Relaxed structures from a DFT study of these cases:
- an O vacancy with 2 N in place of 2 O beside it near the interface of amorphous ZrO2 on amorphous Al2O3
- an O vacancy near the interface of amorphous ZrO2 on amorphous Al2O3

They can include metastable forms and reference structures, such as a clean host or a free molecule. Learned potentials proposed many of the starting structures, and made any amorphous part.

A periodic cell (Al52N2O155Zr40, charge +1, net moment 1 μB), relaxed in r2SCAN:
249
Lattice="11 0 0 0 11 0 0 0 23.5601" pbc="T T T"
O 0.687 4.51 0.118
Zr 10.998 6.555 0.138
Al 3.265 7.131 0.08
Zr 4.61 2.259 0.428
Zr 1.094 9.461 0.365
O 9.597 3.09 0.497
O 3.705 5.406 0.549
O 7.046 7.254 0.507
O 2.294 0.147 0.572
Zr 8.12 1.783 0.823
O 10.06 8.279 1.027
Zr 4.453 9.991 1.041
Zr 8.012 8.911 1.074
O 1.63 7.537 1.278
O 4.348 7.771 1.419
O 8.57 10.924 1.42
O 7.413 4.987 1.59
O 0.824 1.934 1.653
O 6.284 9.813 1.77
Zr 5.327 5.794 1.877
O 4.349 1.065 1.993
O 4.982 3.667 2.012
Zr 10.975 3.803 2.134
O 10.206 5.858 2.095
O 0.741 9.781 2.381
O 6.964 1.625 2.599
O 3.307 9.866 2.707
Zr 2.043 0.587 2.764
O 1.599 4.302 3.047
Zr 10.598 8.037 3.026
O 8.479 8.919 3.133
Zr 2.927 7.923 3.235
Zr 8.254 5.306 3.406
O 3.901 6.139 3.367
O 6.616 6.673 3.402
Zr 7.372 10.771 3.446
O 9.466 3.562 3.546
Zr 5.171 2.381 3.592
O 1.197 7.02 3.949
O 3.262 1.605 4.094
O 9.054 0.655 4.197
O 6.917 3.888 4.232
O 9.372 6.919 4.381
O 0.953 0.708 4.47
O 6.051 9.521 4.467
Zr 2.639 4.964 4.577
O 4.38 3.902 4.709
Zr 7.45 7.917 4.895
O 10.878 8.941 4.934
Zr 8.342 2.442 4.991
O 6.497 1.37 5.125
O 3.386 8.406 5.125
O 1.782 3.378 5.636
Zr 10.378 10.785 5.556
O 7.532 5.923 5.711
O 8.446 9.619 5.74
Zr 2.328 1.399 5.957
Zr 5.78 4.771 6.001
Zr 10.979 7.095 5.952
Zr 4.746 9.446 6.127
O 4.148 0.417 6.247
O 1.653 5.89 6.181
O 9.983 1.857 6.284
O 10.223 5.134 6.27
O 4.192 5.962 6.474
O 7.716 3.357 6.725
O 6.476 8.267 6.684
O 1.27 10.857 6.77
O 4.874 3.25 7.195
Zr 0.759 4.114 7.236
Zr 5.767 1.406 7.453
Zr 8.492 5.133 7.493
O 1.028 8.049 7.459
O 9.402 7.279 7.573
Zr 7.786 9.605 7.644
Zr 2.866 6.917 7.719
O 9.917 10.355 7.664
O 7.778 0.709 7.769
O 1.573 2.312 7.917
O 3.632 8.815 7.922
O 5.794 10.345 7.888
O 6.449 5.254 7.987
Zr 9.553 1.56 8.276
O 10.018 3.683 8.403
Zr 0.813 9.877 8.452
O 1.481 5.485 8.576
O 3.958 1.018 8.818
Zr 5.117 4.188 9.053
O 6.157 2.38 9.265
O 4.093 6.048 9.402
O 0.005 0.723 9.539
O 8.664 5.577 9.515
Zr 4.279 10.085 9.509
Zr 9.7 7.373 9.578
O 8.355 8.92 9.673
Zr 2.278 1.802 9.787
O 3.224 3.671 9.794
O 5.687 8.571 9.905
O 2.207 10.449 9.881
O 8.93 2.169 10.141
O 0.075 8.761 10.055
O 2.291 7.449 10.223
Zr 2.162 5.381 10.506
O 0.833 3.756 10.628
Zr 9.663 4.031 10.592
O 5.809 10.95 10.727
Zr 4.575 7.291 11.033
O 5.697 4.103 11.086
O 10.645 6.153 11.061
Zr 5.721 1.919 11.24
Zr 7.092 9.494 11.182
Zr 10.16 0.832 11.488
O 3.783 1.634 11.453
O 3.747 9.11 11.49
Zr 1.612 8.986 11.573
O 1.335 1.464 11.736
O 8.181 0.29 11.912
N 6.47 6.929 11.965
O 8.351 4.477 12.109
Al 6.685 5.077 12.111
O 3.319 5.988 12.188
O 10.215 2.726 12.263
Al 0.916 3.183 12.346
O 10.952 10.093 12.302
Al 10.843 6.317 12.829
Al 2.787 1.267 12.906
O 1.191 7.482 13.002
O 6.452 2.06 13.085
O 0.728 4.818 13.154
N 7.394 9.081 13.196
O 2.12 10.501 13.346
Al 7.546 7.223 13.435
Al 8.078 1.311 13.544
O 2.251 2.936 13.524
O 9.182 6.382 13.631
O 9.817 0.756 13.835
Al 2.802 6.637 13.802
O 4.227 0.685 13.898
O 6.75 4.947 13.92
Al 0.333 10.693 14.047
Al 8.492 4.557 14.073
O 3.508 8.248 14.205
O 8.646 2.84 14.441
Al 3.54 10.047 14.404
Al 5.602 1.454 14.695
O 4.443 6.003 14.662
O 7.115 0.445 14.804
Al 1.566 4.091 14.821
Al 6.938 9.694 14.914
O 0.863 1.221 15.044
Al 10.232 2.147 15.055
O 6.771 7.39 15.079
Al 5.543 4.798 15.224
O 2.001 5.828 15.233
Al 4.872 7.651 15.261
O 5.316 3.062 15.435
O 10.839 3.873 15.428
O 5.211 9.534 15.396
O 10.82 9.676 15.398
O 2.949 10.701 15.943
O 8.453 5.25 15.95
O 8.263 9.201 15.967
Al 2.19 1.312 16.21
O 2.39 3.172 16.158
Al 8.239 7.381 16.232
O 10.008 7.11 16.413
O 9.668 1.274 16.5
Al 10.253 5.202 16.587
Al 9.365 10.479 16.562
O 5.2 0.932 16.716
Al 0.084 8.497 16.687
O 4.35 7.49 16.934
O 5.903 4.961 17.046
Al 2.248 6.25 16.986
Al 4.371 10.372 17.06
Al 5.503 2.582 17.18
O 1.647 7.932 17.329
O 7.252 2.876 17.508
Al 7.679 4.673 17.5
O 0.721 5.498 17.521
Al 8.539 1.717 17.749
O 8.051 0.043 17.843
O 7.37 7.221 17.764
O 10.385 9.74 17.825
O 2.517 1.525 17.92
Al 2.56 3.375 17.942
O 3.212 5.192 18.048
O 9.577 4.374 18.084
Al 5.643 7.766 18.073
O 5.634 9.542 18.141
O 3.08 10.096 18.388
O 4.439 3.171 18.523
Al 4.927 5.042 18.608
Al 2.196 8.684 18.845
Al 7.023 10.236 18.97
O 1.174 3.545 19.109
Al 0.166 5.05 19.205
O 9.123 2.095 19.339
O 7.621 5.121 19.251
Al 2.687 0.51 19.448
O 5.329 6.647 19.381
Al 10.716 10.391 19.436
Al 8.014 6.938 19.507
O 0.867 0.65 19.743
O 9.748 6.866 19.666
Al 8.816 3.863 19.787
O 7.665 8.821 19.767
O 0.73 9.004 19.821
O 1.145 6.249 20.137
O 3.069 7.932 20.155
O 6.691 0.457 20.271
O 2.758 2.023 20.444
Al 1 2.326 20.382
O 5.33 4.459 20.414
Al 3.978 3.239 20.569
Al 0.039 7.569 20.577
O 9.441 10.795 20.564
Al 8.259 1.311 20.729
O 10.271 4.263 20.724
O 3.728 10.649 20.778
Al 2.694 6.322 21
O 7.853 3.079 21.095
Al 5.686 6.085 21.189
O 7.263 6.922 21.224
O 2.975 4.536 21.341
Al 3.94 8.892 21.397
Al 5.26 0.299 21.45
Al 7.217 8.658 21.468
O 5.06 2.241 21.585
O 5.644 9.37 21.706
Al 6.371 3.462 21.864
O 4.301 6.962 21.952
O 0.419 2.408 22.079
O 0.053 8.083 22.286
Al 9.495 10.62 22.32
O 8.428 1.002 22.491
Al 10.309 3.851 22.533
O 6.311 5.063 22.615
O 1.923 6.357 22.646
O 8.379 9.287 22.614
O 9.366 5.498 22.933
O 3.077 8.926 23.045
Al 2.456 4.546 23.105
O 0.028 10.96 23.072
O 5.075 0.362 23.225
O 2.727 2.773 23.429
Al 1.237 1.529 23.481
O 6.562 2.698 23.518
Al 7.698 5.712 23.511

A periodic cell (Al52N2O155Zr40, charge +1, net moment 1 μB), relaxed in r2SCAN:
249
Lattice="11 0 0 0 11 0 0 0 23.5601" pbc="T T T"
O 0.682 4.502 0.136
Al 3.246 7.128 0.104
Zr 10.993 6.554 0.154
Zr 4.599 2.241 0.436
Zr 1.094 9.46 0.384
O 9.589 3.082 0.521
O 3.701 5.399 0.548
O 7.065 7.258 0.46
O 2.293 0.141 0.576
Zr 8.118 1.769 0.842
O 10.086 8.276 1.046
Zr 8.027 8.898 1.083
Zr 4.473 9.97 1.06
O 1.645 7.54 1.277
O 4.365 7.76 1.417
O 8.601 10.912 1.406
O 7.415 4.985 1.583
O 0.829 1.928 1.662
O 6.306 9.807 1.769
Zr 5.337 5.767 1.866
O 4.339 1.045 1.993
O 4.984 3.639 2.002
O 10.21 5.852 2.104
Zr -0.001 3.795 2.159
O 0.743 9.804 2.389
O 6.966 1.586 2.607
O 3.315 9.846 2.718
Zr 2.053 0.571 2.768
O 1.626 4.294 3.052
Zr 10.652 8.028 3.055
O 8.498 8.917 3.124
Zr 2.983 7.905 3.271
Zr 8.285 5.327 3.403
O 3.939 6.111 3.355
O 6.639 6.702 3.355
Zr 7.433 10.752 3.479
Zr 5.184 2.337 3.586
O 9.493 3.591 3.576
O 1.26 7.043 3.922
O 3.304 1.522 4.128
O 9.095 0.721 4.168
O 6.936 3.883 4.199
O 9.409 6.938 4.384
O 6.033 9.55 4.442
O 0.954 0.733 4.46
Zr 2.683 4.952 4.596
O 4.396 3.838 4.689
Zr 7.462 7.919 4.863
Zr 8.374 2.471 5.008
O 10.896 8.943 4.963
O 6.501 1.401 5.167
O 3.425 8.386 5.186
Zr 10.39 10.812 5.534
O 7.581 5.926 5.616
O 8.431 9.693 5.628
O 1.8 3.385 5.66
Zr 5.84 4.744 5.929
Zr 2.318 1.406 5.966
Zr 10.931 7.135 6.061
Zr 4.788 9.49 6.129
O 1.642 5.894 6.155
O 4.205 5.934 6.243
O 10.01 1.873 6.299
O 10.264 5.138 6.298
O 4.133 0.461 6.383
O 6.496 8.29 6.639
O 7.769 3.424 6.714
O 1.253 10.882 6.78
O 4.946 3.328 7.209
Zr 0.823 4.151 7.285
Zr 5.793 1.452 7.439
O 1.125 8.093 7.427
Zr 8.553 5.212 7.481
Zr 2.967 6.912 7.527
O 9.385 7.309 7.609
Zr 7.81 9.652 7.587
O 9.899 10.386 7.614
O 7.783 0.765 7.709
O 6.506 5.415 7.871
O 3.76 8.775 7.908
O 5.826 10.336 7.933
O 1.696 2.334 7.955
Zr 9.548 1.585 8.286
O 10.118 3.662 8.431
Zr 0.75 9.849 8.443
O 1.505 5.584 8.591
Zr 5.261 4.383 9.037
O 4.179 1.052 9.073
O 4.003 6.04 9.122
O 6.305 2.497 9.161
O 10.969 0.697 9.544
O 8.706 5.504 9.51
O 8.249 9.076 9.525
Zr 4.312 9.976 9.518
O 2.23 10.474 9.746
Zr 2.345 1.825 9.827
O 3.431 3.644 9.813
Zr 9.463 7.393 9.896
O 0.083 8.694 10.063
O 8.992 2.199 10.201
O 5.574 8.402 10.31
Zr 2.458 5.451 10.406
Zr 9.811 4.09 10.591
O 2.559 7.604 10.571
O 1.041 3.815 10.655
O 5.899 10.902 10.69
Zr 5.557 1.841 10.891
O 5.803 4.215 11.012
O 10.626 6.118 11.151
Zr 7.254 9.509 11.279
Zr 10.189 0.897 11.482
O 3.716 1.688 11.542
Zr 1.525 9.078 11.605
O 1.333 1.428 11.726
N 8.313 7.498 11.709
O 3.63 9.584 11.678
Zr 4.488 7.826 11.847
O 8.236 0.17 11.981
O 8.548 4.454 12.18
O 10.337 2.771 12.298
Al 6.885 4.041 12.311
O 3.442 6 12.256
O 10.87 10.117 12.335
Al 1.025 3.233 12.351
O 6.674 2.298 12.613
Al 2.739 1.23 12.945
Al 10.869 6.313 12.891
N 6.364 8.6 13.01
O 1.18 7.513 13.077
O 0.873 4.864 13.221
Al 7.58 7.048 13.357
Al 8.015 1.332 13.454
O 2.006 10.508 13.459
O 2.223 2.865 13.614
O 6.832 5.043 13.812
O 9.3 6.296 13.836
Al 2.688 6.541 13.81
O 4.18 0.657 13.918
O 9.744 0.789 13.852
O 3.564 8.185 14.043
Al 0.235 10.704 14.084
Al 8.662 4.587 14.189
O 8.53 2.832 14.447
Al 3.475 10.021 14.411
O 6.899 0.382 14.503
Al 6.736 9.584 14.643
O 4.455 5.954 14.662
Al 5.432 1.298 14.932
Al 1.518 4.074 14.863
O 0.755 1.214 15.128
Al 10.137 2.139 15.059
O 6.784 7.248 15.101
Al 5.623 4.806 15.186
Al 4.888 7.594 15.238
O 5.409 3.036 15.345
O 2.001 5.808 15.306
O 10.726 3.909 15.386
O 5.111 9.511 15.44
O 10.732 9.654 15.413
O 8.137 9.239 15.721
O 8.406 5.181 16.003
O 2.904 10.698 15.962
O 2.316 3.157 16.205
Al 8.174 7.44 16.226
Al 2.097 1.294 16.255
O 9.542 1.245 16.478
O 9.918 7.13 16.489
Al 9.251 10.443 16.498
Al 10.193 5.221 16.634
O 5.144 0.965 16.721
Al 0.02 8.499 16.724
O 4.314 7.454 16.906
Al 2.214 6.247 17.037
O 5.859 4.857 17.053
Al 4.304 10.352 17.094
Al 5.483 2.673 17.171
O 1.598 7.936 17.34
O 7.221 2.836 17.547
Al 7.658 4.619 17.531
O 0.672 5.501 17.542
Al 8.473 1.65 17.777
O 7.317 7.269 17.764
O 10.264 9.741 17.817
O 7.94 10.985 17.798
O 2.49 1.503 17.947
Al 2.526 3.355 17.984
O 9.553 4.347 18.116
O 3.167 5.185 18.096
Al 5.582 7.762 18.073
O 5.558 9.537 18.176
O 3.017 10.082 18.403
O 4.396 3.159 18.522
Al 4.881 5.027 18.637
Al 2.138 8.674 18.87
Al 6.968 10.208 18.997
O 1.131 3.532 19.123
Al 0.124 5.04 19.233
O 7.586 5.114 19.249
O 9.094 2.054 19.341
O 5.29 6.635 19.374
Al 10.654 10.387 19.428
Al 2.645 0.495 19.48
Al 7.978 6.937 19.503
O 9.713 6.83 19.668
O 0.822 0.635 19.751
Al 8.788 3.838 19.798
O 7.644 8.812 19.786
O 0.655 8.988 19.799
O 1.111 6.241 20.151
O 3.023 7.93 20.169
O 6.658 0.449 20.276
Al 0.953 2.316 20.4
O 5.288 4.448 20.418
O 2.716 2.016 20.458
Al 3.937 3.229 20.609
Al 10.992 7.553 20.589
O 9.399 10.781 20.572
Al 8.228 1.29 20.745
O 10.24 4.227 20.741
O 3.701 10.638 20.785
Al 2.662 6.315 21.017
O 7.805 3.056 21.074
Al 5.66 6.069 21.199
O 7.234 6.904 21.213
O 2.937 4.529 21.353
Al 3.92 8.874 21.411
Al 5.236 0.281 21.462
Al 7.202 8.634 21.494
O 5.03 2.23 21.599
O 5.626 9.356 21.695
Al 6.349 3.44 21.884
O 4.279 6.951 21.946
O 0.402 2.399 22.1
O 0.029 8.068 22.286
Al 9.486 10.616 22.335
O 8.424 1.002 22.498
Al 10.303 3.841 22.565
O 6.3 5.048 22.616
O 8.374 9.28 22.617
O 1.907 6.352 22.661
O 9.366 5.486 22.933
Al 2.444 4.54 23.125
O 3.074 8.918 23.054
O 0.032 10.949 23.062
O 5.073 0.342 23.23
O 2.72 2.765 23.43
Al 1.231 1.518 23.493
O 6.555 2.675 23.521
Al 7.698 5.699 23.507

A periodic cell (Al52N2O155Zr40, charge +2), relaxed in r2SCAN:
249
Lattice="11 0 0 0 11 0 0 0 23.5601" pbc="T T T"
O 0.732 4.482 0.109
Zr 0.044 6.526 0.119
Al 3.289 7.109 0.051
Zr 4.627 2.267 0.446
Zr 1.147 9.442 0.364
O 9.65 3.071 0.503
O 3.732 5.383 0.521
O 7.143 7.252 0.457
O 2.356 0.131 0.558
Zr 8.15 1.82 0.84
Zr 4.511 9.97 0.981
O 10.134 8.224 1.085
Zr 8.104 8.856 1.13
O 1.698 7.532 1.199
O 4.42 7.742 1.361
O 7.489 4.952 1.532
O 8.6 10.951 1.469
O 0.873 1.886 1.648
O 6.33 9.768 1.742
Zr 5.385 5.745 1.837
O 4.399 1.082 2.008
O 5.032 3.671 1.998
O 10.303 5.793 2.08
Zr 0.042 3.754 2.158
O 0.831 9.765 2.373
Zr 2.096 0.546 2.75
O 7.058 1.706 2.679
O 3.407 9.868 2.659
O 1.68 4.237 3.031
Zr 10.825 7.883 3.051
Zr 3.131 7.905 3.187
O 8.518 8.982 3.197
Zr 8.326 5.3 3.345
O 6.738 6.693 3.306
Zr 7.419 10.805 3.341
O 4.07 6.111 3.374
Zr 5.15 2.405 3.629
O 9.502 3.515 3.565
O 1.492 6.904 3.718
O 3.283 1.537 4.138
O 6.972 3.984 4.259
O 9.45 6.873 4.307
O 0.926 0.728 4.451
O 8.886 0.529 4.6
Zr 2.597 5.08 4.579
O 6.21 9.698 4.564
O 4.365 3.917 4.692
Zr 7.456 7.932 4.857
O 0.126 8.85 4.871
Zr 8.33 2.51 5.1
O 3.532 8.44 5.091
O 6.339 1.605 5.248
Zr 10.533 10.643 5.511
O 1.778 3.442 5.611
O 7.467 6.068 5.787
Zr 2.278 1.447 5.969
Zr 5.766 4.803 5.963
O 8.9 8.935 5.992
O 1.371 5.987 6.1
Zr 10.523 7.243 6.243
Zr 4.755 9.506 6.196
O 10.085 2.223 6.332
O 9.99 5.23 6.343
O 4.005 5.938 6.345
O 4.08 0.477 6.408
O 6.461 8.408 6.676
O 7.607 3.477 6.771
O 1.249 10.868 6.791
Zr 0.585 4.134 7.089
O 4.816 3.363 7.228
Zr 5.75 1.526 7.381
O 7.787 0.832 7.522
O 0.937 8.134 7.47
Zr 2.716 6.915 7.553
Zr 7.816 9.702 7.608
O 9.885 10.539 7.583
Zr 8.372 5.236 7.683
O 1.555 2.376 7.914
O 3.67 8.771 7.928
O 6.324 5.44 7.969
O 9.337 7.184 7.997
O 5.808 10.449 7.998
Zr 9.524 1.663 8.226
O 9.937 3.8 8.484
O 1.451 5.423 8.5
Zr 0.655 9.88 8.516
O 4.045 1.141 9.046
Zr 5.083 4.329 9.054
O 6.2 2.511 9.202
O 3.924 6.111 9.297
O 10.968 0.779 9.524
O 8.274 9.221 9.507
Zr 4.244 10.127 9.47
O 2.154 10.508 9.748
Zr 2.165 1.81 9.787
O 3.231 3.69 9.832
O 8.435 5.526 9.758
O 8.917 2.168 10.145
Zr 9.262 7.413 10.124
O 5.647 8.503 10.109
O 10.912 8.752 10.111
O 2.179 7.442 10.291
Zr 2.059 5.307 10.404
O 0.822 3.645 10.623
Zr 9.648 4.03 10.614
Zr 4.194 7.379 10.916
O 5.635 10.959 10.865
Zr 5.432 1.91 10.96
O 5.69 4.253 11.067
O 10.625 6.082 11.118
Zr 7.124 9.621 11.155
O 3.53 9.204 11.43
Zr 10.134 0.824 11.457
O 3.57 1.719 11.502
Zr 1.443 8.981 11.613
O 1.225 1.372 11.771
O 8.177 0.26 11.912
N 8.091 7.831 11.98
O 8.479 4.455 12.249
O 3.339 5.986 12.165
O 10.182 2.687 12.318
Al 0.891 3.114 12.361
Al 6.804 4.067 12.359
O 10.856 10.079 12.353
O 6.601 2.329 12.663
Al 2.69 1.202 12.94
Al 10.879 6.252 12.879
N 6.97 8.539 12.91
O 1.176 7.462 13.029
O 0.81 4.773 13.124
Al 8.018 1.339 13.427
O 2.049 10.457 13.395
Al 7.646 6.818 13.516
O 2.168 2.834 13.584
Al 2.805 6.591 13.786
O 4.189 0.662 13.859
O 9.722 0.709 13.879
O 6.846 5.066 13.871
O 9.357 6.199 13.86
Al 0.255 10.664 14.071
Al 8.752 4.482 14.249
O 3.501 8.195 14.184
Al 3.52 9.99 14.374
O 6.935 0.364 14.461
O 8.513 2.758 14.49
O 4.49 5.971 14.644
Al 6.944 9.57 14.62
Al 1.514 4.056 14.805
Al 5.458 1.275 14.888
O 0.787 1.168 15.086
Al 10.146 2.072 15.053
O 6.835 7.283 15.126
Al 5.616 4.801 15.229
O 2.011 5.779 15.216
Al 4.899 7.632 15.235
O 10.69 3.893 15.311
O 5.256 9.489 15.256
O 5.415 3.024 15.359
O 10.8 9.634 15.428
O 8.229 9.255 15.798
O 2.982 10.685 15.927
O 8.431 5.131 16.014
Al 2.131 1.268 16.221
O 2.294 3.137 16.166
Al 8.207 7.489 16.287
O 9.636 1.25 16.532
O 9.938 7.108 16.491
Al 9.338 10.457 16.546
Al 10.197 5.202 16.624
O 5.202 0.926 16.689
Al 0.059 8.47 16.725
O 4.378 7.524 16.909
Al 2.217 6.21 16.966
O 5.903 4.882 17.057
Al 4.34 10.346 17.097
Al 5.523 2.619 17.169
O 1.633 7.893 17.323
O 0.701 5.452 17.487
O 7.25 2.825 17.564
Al 7.685 4.608 17.55
Al 8.532 1.665 17.803
O 7.358 7.281 17.802
O 10.327 9.709 17.838
O 8.018 10.995 17.832
O 2.55 1.483 17.908
Al 2.563 3.339 17.937
O 3.209 5.176 18.013
O 9.593 4.332 18.12
Al 5.629 7.78 18.09
O 5.618 9.56 18.16
O 3.048 10.062 18.379
O 4.428 3.151 18.495
Al 4.907 5.027 18.613
Al 2.184 8.642 18.844
Al 7.023 10.217 19.012
O 1.19 3.513 19.096
Al 0.182 5.012 19.203
O 7.638 5.119 19.265
O 9.143 2.065 19.369
O 5.323 6.629 19.368
Al 10.708 10.367 19.445
Al 2.69 0.48 19.455
Al 8.02 6.944 19.53
O 0.87 0.627 19.724
O 9.751 6.848 19.667
Al 8.841 3.848 19.816
O 7.661 8.817 19.823
O 0.724 8.978 19.807
O 1.165 6.24 20.091
O 3.086 7.918 20.141
O 6.711 0.457 20.288
O 2.764 1.996 20.435
Al 1.003 2.302 20.379
O 5.334 4.438 20.388
Al 3.983 3.214 20.574
Al 0.044 7.543 20.577
O 9.449 10.775 20.585
O 10.314 4.23 20.725
Al 8.281 1.296 20.765
O 3.767 10.63 20.751
Al 2.709 6.302 20.976
O 7.872 3.07 21.109
Al 5.697 6.059 21.179
O 7.274 6.9 21.237
O 2.981 4.515 21.313
Al 3.97 8.871 21.383
Al 5.28 0.296 21.456
Al 7.239 8.634 21.54
O 5.076 2.231 21.576
O 5.662 9.36 21.744
Al 6.384 3.441 21.87
O 4.319 6.941 21.927
O 0.443 2.374 22.077
O 0.057 8.058 22.278
Al 9.526 10.612 22.344
O 8.466 0.998 22.52
Al 10.359 3.826 22.543
O 6.32 5.046 22.607
O 1.944 6.332 22.609
O 8.415 9.286 22.666
O 9.413 5.468 22.902
O 3.115 8.914 23.016
Al 2.482 4.525 23.087
O 0.068 10.939 23.076
O 5.12 0.381 23.224
O 2.754 2.752 23.406
Al 1.275 1.499 23.473
O 6.585 2.684 23.518
Al 7.745 5.697 23.458
